First-principles data

r2SCAN meta-GGA run on MgHg5S6 (space group C222) finished: formation energy = -0.43 eV/atom
PET-OMat-S (machine-learned potential) run on Sc3IrRhPb (space group I4/mmm), I4/mmm order with 80% unlike pairs finished: formation energy = -0.80 eV/atom
optB88-vdW run on MnCo2Ni9 (space group P4/mmm) (remark: doubtful: it includes the strain energy of another functional's geometry) finished: formation energy = -0.01 eV/atom
MACE-MPA-0 (machine-learned potential) run on ZrAg5 (space group P4/mmm) finished: formation energy = -0.01 eV/atom
DFT (PBEsol) run on CdHg4STe4 (space group Imm2) finished: formation energy = -0.20 eV/atom
HSE06 hybrid DFT run on LuScRh2Te2 (space group P-4m2) (remark: doubtful: it includes the strain energy of another functional's geometry) finished: formation energy = -1.35 eV/atom
PET-OMAD-S (machine-learned potential) run on Li8Ag (space group I4/mmm) finished: formation energy = -0.06 eV/atom
rSCAN run on CdHg3Pb2Si2P8 (space group C2) (remark: doubtful: it includes the strain energy of another functional's geometry) finished: formation energy = 0.03 eV/atom
HSE06 hybrid DFT run on Sn4Ge2S3Te3 (space group P2/m) (remark: doubtful: it includes the strain energy of another functional's geometry) finished: formation energy = -0.12 eV/atom
rSCAN run on SrRh6Sn3As (space group P-6m2) (remark: doubtful: it includes the strain energy of another functional's geometry) finished: formation energy = -0.57 eV/atom
DFT (PBEsol) run on TiCoCuIr (space group F-43m) finished: formation energy = -0.16 eV/atom
DFT-LDA run on Ta2Co7 (space group C2/m) (remark: doubtful: it includes the strain energy of another functional's geometry) finished: formation energy = -0.19 eV/atom